Calculated properties

r2SCAN gives BaLaZrN3 (space group P21/m) (at 600 K) a lattice thermal conductivity of 2.3 W/(m K), an isotopically pure lattice thermal conductivity of 2.3 W/(m K), a lattice thermal conductivity in 100 nm grains of 2.0 W/(m K), a lattice thermal diffusivity of 1.0 mm²/s, an isochoric heat capacity of 2.24 MJ/(m³ K) and a heat capacity weighted anharmonic linewidth percent of frequency of 6.9.